DFT results

With r2SCAN+rVV10//rev-vdW-DF2, we obtain for a (012) slab of Ni<sub>2</sub>Si [Pnma, #62] (outer planes as cut: Ni/Ni/Ni/Ni at depths of 0.0/0.1/0.5/0.6 Å, axes: 5.0 × 3.7 × 7.0 Å) (remark: not checked against measurements) a work function φ of 4.75 eV. Experimentally, Ni2Si (Pnma) has a work function of 4.79 eV (polycrystal).
With RPBE//rev-vdW-DF2, we obtain for a (131) slab of TiSi<sub>2</sub> [Fddd, #70] (outer planes as cut: TiSi2/TiSi/Si/TiSi2 at depths of 0.0/1.7/1.8/2.3 Å, axes: 4.8 × 8.3 × 8.5 Å) (remark: not checked against measurements; the surface reconstructs far from this termination) a work function φ of 3.86 eV. In experiments on TiSi2 (Fddd), the work function is 4 eV.
Calculations on a (10-11) slab of TaSi<sub>2</sub> [P6<sub>4</sub>22, #181] (outer planes as cut: Si/Si/Si/Si at depths of 0.0/0.6/0.7/1.3 Å) with r2SCAN+rVV10//rev-vdW-DF2 (remark: not checked against measurements) yield a work function φ of 5.13 eV. When TaSi2 (P6222) is measured, the work function is 4.71 eV (298 K).
With rev-vdW-DF2, we obtain for the (210) surface of NiSi2 [Fm-3m] (outer planes as cut: Ni/Si2/Ni/Si2 at depths of 0.0/0.6/1.2/1.8 Å) (remark: not checked against measurements) a work function φ of 4.67 eV. Experiment gives NiSi2 (Fm-3m) a work function of 5.03 eV.
Calculations on the (101) surface of Rh2Si [Pnma] (outer planes as cut: Si/Rh/Rh/Si at depths of 0.0/0.4/1.2/1.5 Å, axes: 5.5 × 3.9 × 7.4 Å) with RPBE//rev-vdW-DF2 (remark: not checked against measurements) yield a work function φ of 4.44 eV.
Calculations on a single pseudomorphic atomic layer of Cu on W(110) with RPBE (remark: the added element's arrangement is assumed) yield a work function φ of 4.23 eV.
With rev-vdW-DF2, we obtain for the (210) surface of RuSi [Pm-3m] (outer planes as cut: Ru/Si/Ru/Si at depths of 0.0/0.7/1.3/2.0 Å) (remark: not checked against measurements) a work function φ of 4.57 eV.
With optB88-vdW//rev-vdW-DF2, we obtain for a (112) slab of VAl<sub>3</sub> [I4/mmm, #139] (axes: 3.8 × 3.8 × 8.3 Å) (remark: not checked against measurements) a work function φ of 4.51 eV.
Calculations on the (5 4 -1) surface of Ta [Im-3m, #229] (unreconstructed, vicinal to (110)) with PBEsol (remark: not checked against measurements) yield a work function φ of 4.47 eV.
With optB88-vdW//rev-vdW-DF2, we obtain for a (310) slab of CoSi [P2<sub>1</sub>3, #198] (outer planes as cut: Si/Co/Si/Co at depths of 0.0/0.1/0.4/0.6 Å) (remark: not checked against measurements) a work function φ of 4.81 eV. In the lab, CoSi (P213) shows a work function of 4.87 eV (polycrystal).
Calculations on the (110) surface of Ag [Fm-3m] (unreconstructed) with PBEsol (remark: not checked against measurements) yield a work function φ of 4.28 eV. Experiment gives it a work function of 4.52 eV (single crystal, (110) face, photoelectric).
Calculations on the (243) surface of Rh [Fm-3m] (unreconstructed, vicinal to (111)) with r2SCAN+rVV10 on rescaled PBEsol geometries (remark: not checked against measurements; run without spin, though a magnetic state lies lower) yield a work function φ of 4.86 eV. As measured, Rh (Fm-3m) has a work function of 4.6 eV (photoelectric).